Computed values

When dicalcium germanate (Fd-3m) is calculated with r²SCAN, the formation energy from the elements is -2.7 eV per atom. When Zr2Co2In(110) (P4/mbm) is calculated with r²SCAN, the surface energy γ is 1.9 J/m2. We ran G₀W₀@r²SCAN (with r²SCAN's spin-orbit coupling added) on CdInSbTe (Pmm2) and found that its calculated min. direct gap (G0W0, incl. SOC) is 0.50 eV and its calculated G0W0+SOC direct–fundamental gap difference is 0.00 eV. When LiNbO3-type ZnSnO3 (R3c) is calculated with an optimally tuned hybrid with spin-orbit coupling, the calculated VBM–CBM gap is 3.8 eV. Experimentally, it has a band gap of 3.4 eV. When Cu2SnTe3 (Cc) is calculated with HSE, the calculated VBM–CBM gap is 0.4 eV. We ran HSE on Ba2H2S (P-3m1) and found that its calculated minimum direct band gap is 3.44 eV and its calculated band gap in the presence of spin-orbit coupling is 3.05 eV. When CaZn3O4 (Pm-3m) is calculated with r²SCAN, the electronic part of the relative permittivity at the r²SCAN level is 4.80. We ran r²SCAN on Ni5RhIn3Ge3 (Pmm2) and found that its formation energy from the elements is -0.2 eV per atom. When Ca2Au5Zn5 (Pmmm) is calculated with r²SCAN, the shear elastic modulus is 32 GPa and the Young's modulus (Y) is 87 GPa. When SrLaCuSe3 (Pnma) is calculated with HSE06 with spin-orbit coupling where it matters, at 300 K, the hole density-of-states effective mass (HSE06) is 0.87 m_0. We ran r²SCAN+U+rVV10 on murdochite-type Ni6MnO8 (Fm-3m) and found that its compression modulus is 190 GPa. When brownmillerite C2A(211) (on: cation) is calculated with r²SCAN (remark: with the H2O split), the E_ads (H2O, metal/metalloid ion site) is -3.76 eV. When HfHS (R-3m) is calculated with r²SCAN+rVV10, the volume is 15 Å^3/atom. We ran r²SCANh on LaSc7Al24N32 (Cmm2) and found that its calculated band gap in the presence of spin-orbit coupling is 3.61 eV, its crystallographic density Dx is 3.48 g/cm³ and its energy relative to competing phases is 239 meV per atom. When Ta2Cu (P4/nmm) is calculated with r²SCAN, the compression modulus is 198 GPa. We ran r²SCAN on Er3Rh7P4 (C2/m) and found that its compression modulus is 182 GPa. We ran HSE06+D3 on GaAlSb2 (I-42d) and found that its volume is 28 Å^3/atom. We ran r²SCAN on Bi3Cd5O12 (P-62m) and found that its shear elastic modulus is 42 GPa and its Young's modulus (Y) is 114 GPa. We ran r²SCAN+rVV10 on Ni2Ir(010) (Immm) and found that its work function φ is 4.7 eV. When AlB2-type tantalum diboride (P6/mmm) is calculated with r²SCAN, the crystallographic density Dx is 12.30 g/cm³, the energy relative to competing phases is 65 meV per atom, the cohesive energy (E_coh) is 7.46 eV per atom and the density of states at the Fermi level is 0.31 per eV per atom. Experimentally, it has a density of 12.54 g/cm³ (hexagonal, theoretical density from lattice) and a cohesive energy of 502.9 kcal/mol (derived from the formation enthalpy). When Zr4Co2Cd2In3 (P2/m) is calculated with r²SCAN, the calculated VBM–CBM gap is 0.0 eV. We ran r²SCAN on Y3Si3O10F(10-2) (P21/c) and found that its E_ads (H2O, metal/metalloid ion site) is -1.30 eV, its E_ads (NH3, metal/metalloid ion site) is -1.23 eV and its adsorption energy difference (H2O minus NH3) at a metal or metalloid cation site is -0.06 eV. When La3PtSn3(20-1) (C2/m) is calculated with r²SCAN, the work function φ is 2.5 eV. When BaCdSiSe4 (Ama2) is calculated with HSE, the Nv*K* for holes (HSE06) is 1.2, the hole mass mh along the lowest-mass direction with the HSE06 hybrid functional is 0.52 m_0, the HSE06 hole effective mass along the heaviest direction is 1.94 m_0, the smallest HSE06-calculated vertical energy distance from the hole band to the next band near the VB edge is 0.06 eV, the assured hole complexity factor calculated with the HSE06 hybrid functional is 1.2 and the assured DOS mass md* for holes from HSE06 is 1.07 m_0. We ran r²SCAN+rVV10 on RhIn3 (P42/mnm) and found that its compression modulus is 93 GPa. We ran r²SCAN on TiNbRe2 (Fm-3m) and found that its volume is 16 Å^3/atom. When BaSrBiSbO6(10-14) (R3) is calculated with r²SCAN, the surface energy γ is 0.8 J/m2. We ran r²SCAN on Ti2Ga3 (P4/m) and found that its elongation of the crystal's equilibrium form is 1.19, its flatness of the equilibrium crystal shape is 1, its Wulff-averaged surface energy is 1.56 J/m2, its formation energy E_f of 5 nm NPs is -0.312 eV per atom and its particle sphericity from the Wulff construction is 0.92. We ran r²SCAN+rVV10 on LuAg2 (I4/mmm) and found that its crystallographic density Dx is 10.98 g/cm³, its energy relative to competing phases is -54 meV per atom, its cohesive energy (E_coh) is 3.96 eV per atom and its density of states at the Fermi level is 0.32 per eV per atom. We ran HSE on Hg5Ga2Se8 (I-4m2) and found that its calculated minimum direct band gap is 0.93 eV. We ran DD-r²SCANH with spin-orbit coupling on Na2Se2O7 (P-1) and found that its smallest vertical gap relative to the band gap Eg, both from DD-r2SCANH is 0.13 eV. When Ga2Ti2O7 (P21/c) is calculated with a search for surface states (r²SCAN), the calculated band gap narrowing due to unoccupied surface states is 0.00 eV, the calculated extent of occupied surface states into the band gap is 0.59 eV and the calculated energy range of the band gap covered by surface states is 0.59 eV.